{"compound": "RhMg7", "space_group": "No. 166", "method": "r2SCAN meta-GGA", "resistivity–mean free path product along the worst axis [×10⁻¹⁶ Ω m²]": 13.4}
{"compound": "InPtPd2Ba8", "space_group": "No. 10", "method": "r2SCAN meta-GGA", "resistivity–mean free path product along the worst axis [×10⁻¹⁶ Ω m²]": 67.4}
{"compound": "Al3RhRu2", "space_group": "No. 65", "method": "r2SCAN meta-GGA", "resistivity–mean free path product along the worst axis [×10⁻¹⁶ Ω m²]": 10.5}
{"compound": "Pd2Co", "space_group": "No. 62", "method": "r2SCAN meta-GGA", "resistivity–mean free path product along the worst axis [×10⁻¹⁶ Ω m²]": 13.9, "charge-current spin polarization Pj [%]": 68}
{"compound": "TaTi2Zr", "space_group": "No. 123", "method": "r2SCAN meta-GGA", "resistivity–mean free path product along the worst axis [×10⁻¹⁶ Ω m²]": 18.2}
{"compound": "ScAg2Sb", "space_group": "P4/mmm", "method": "r2SCAN meta-GGA", "resistivity–mean free path product along the worst axis [×10⁻¹⁶ Ω m²]": 39.5}
{"compound": "ZnPt4Mn3", "space_group": "No. 47", "method": "r2SCAN meta-GGA", "resistivity–mean free path product along the worst axis [×10⁻¹⁶ Ω m²]": 36.2, "charge-current spin polarization Pj [%]": -2}
{"compound": "MnHgCu2S4", "space_group": "No. 121", "method": "r2SCAN meta-GGA", "resistivity–mean free path product along the worst axis [×10⁻¹⁶ Ω m²]": 38.4, "charge-current spin polarization Pj [%]": 100}
{"compound": "Bi2La3S", "space_group": "No. 164", "method": "r2SCAN+rVV10", "resistivity–mean free path product along the worst axis [×10⁻¹⁶ Ω m²]": 53.7}
{"compound": "Ga2Ag2Sr", "space_group": "No. 139", "method": "r2SCAN meta-GGA", "resistivity–mean free path product along the worst axis [×10⁻¹⁶ Ω m²]": 19.8}
{"compound": "Ga4RuNi2Sr", "space_group": "No. 166", "method": "r2SCAN meta-GGA", "resistivity–mean free path product along the worst axis [×10⁻¹⁶ Ω m²]": 75.4}
{"compound": "CaMg2Zn6", "space_group": "P6/mmm", "method": "r2SCAN meta-GGA", "resistivity–mean free path product along the worst axis [×10⁻¹⁶ Ω m²]": 13.6}
{"compound": "BiZr5P2", "space_group": "No. 140", "method": "r2SCAN meta-GGA", "resistivity–mean free path product along the worst axis [×10⁻¹⁶ Ω m²]": 33.9}
{"compound": "Pd8Ga2Al", "space_group": "C2/m", "method": "r2SCAN meta-GGA", "resistivity–mean free path product along the worst axis [×10⁻¹⁶ Ω m²]": 15.6}
{"compound": "Ni2NdSi2", "space_group": "No. 139", "method": "r2SCAN meta-GGA", "resistivity–mean free path product along the worst axis [×10⁻¹⁶ Ω m²]": 12.0}
{"compound": "Al5IrSr", "space_group": "No. 123", "method": "r2SCAN meta-GGA", "resistivity–mean free path product along the worst axis [×10⁻¹⁶ Ω m²]": 31.3}
{"compound": "Ag5La4Sb7", "space_group": "No. 121", "method": "r2SCAN+rVV10", "resistivity–mean free path product along the worst axis [×10⁻¹⁶ Ω m²]": 624}
{"compound": "Al6Au3Sr2", "space_group": "No. 189", "method": "r2SCAN meta-GGA", "resistivity–mean free path product along the worst axis [×10⁻¹⁶ Ω m²]": 31.8}
{"compound": "Ba12SrPd7", "space_group": "R-3", "method": "r2SCAN meta-GGA", "resistivity–mean free path product along the worst axis [×10⁻¹⁶ Ω m²]": 109}
{"compound": "BaCo2Ga3", "space_group": "Cmcm", "method": "r2SCAN meta-GGA", "resistivity–mean free path product along the worst axis [×10⁻¹⁶ Ω m²]": 57.5}
{"compound": "Sn2NiMg8", "space_group": "No. 71", "method": "r2SCAN meta-GGA", "resistivity–mean free path product along the worst axis [×10⁻¹⁶ Ω m²]": 26.6}
{"compound": "Ni6As", "space_group": "P4/mmm", "method": "r2SCAN meta-GGA", "resistivity–mean free path product along the worst axis [×10⁻¹⁶ Ω m²]": 12.3}
{"compound": "GaMgSc3", "space_group": "No. 63", "method": "r2SCAN meta-GGA", "resistivity–mean free path product along the worst axis [×10⁻¹⁶ Ω m²]": 33.4, "charge-current spin polarization Pj [%]": -10}
{"compound": "PdNiSc2C", "space_group": "No. 123", "method": "r2SCAN meta-GGA", "resistivity–mean free path product along the worst axis [×10⁻¹⁶ Ω m²]": 24.4}